{"compound": "rhombohedral CaIrCuZn", "space_group": "No. 160", "method": "LDA", "electronic density of states near the Fermi level (within about 0.2 eV) [states/eV per atom]": 0.431, "avg. Fermi velocity vF [10⁵ m/s]": 5.162}
{"compound": "monoclinic HfTiS2Se2", "space_group": "No. 12", "method": "r²SCAN+rVV10", "calculated electronic band gap [eV]": 0.19}
{"compound": "monoclinic BaSrAg2Se3", "space_group": "No. 8", "method": "PBEsol", "ΔHf [eV/atom]": -1.19}
{"compound": "KZn4Sb3", "space_group": "P4/mmm", "method": "HSE06", "C33 [GPa]": 39.20, "C44 [GPa]": 3.92, "isotropic Poisson ratio (VRH)": 0.358, "polycrystalline P-wave velocity [km s⁻¹]": 2.728, "isotropic aggregate VS [km s⁻¹]": 1.282, "elastic Debye temperature θD [K]": 143.4}
{"compound": "glaserite-type K3LuV2O8", "method": "HSE06+BSE", "remark": "doubtful", "EB of the lowest-lying direct exciton [eV]": 2.147, "energy of the first bright exciton [eV]": 3.604, "BSE refractive index at 589 nm": 1.900}
{"compound": "trigonal BaSrZn2SiSn", "space_group": "No. 156", "method": "r²SCAN", "volume [Å^3/atom]": 27.7}
{"compound": "tetragonal MgYNO", "space_group": "No. 123", "method": "LDA", "lowest optical-branch frequency at the BZ center (negative for an imaginary mode) [1/cm]": 77.86}
{"compound": "monoclinic PbSi3C3Sn", "space_group": "No. 6", "system": "-2% (001) biaxial strain", "method": "r²SCAN+rVV10", "electronic density of states near the Fermi level (within about 0.2 eV) [states/eV per atom]": 0.290, "energy relative to the unstrained structure [meV/atom]": 10.56, "average of the two in-plane principal stresses (tension taken as positive) [GPa]": -5.495}
{"compound": "rhombohedral Sc2SeP", "space_group": "No. 166", "method": "HISS", "calculated electronic band gap [eV]": 0.00}
{"compound": "tetragonal In2GaAl2P5", "space_group": "No. 119", "method": "vdW-DF-cx", "direction-averaged hole mass mh (harmonic mean) [m0]": 0.246}
{"compound": "monoclinic InSnBi", "space_group": "No. 8", "method": "HSE06", "calculated electronic band gap [eV]": 0.00}
{"compound": "monoclinic ZrTiSe2S2", "space_group": "No. 10", "method": "r²SCAN+D3(BJ)", "volume [Å^3/atom]": 22.3}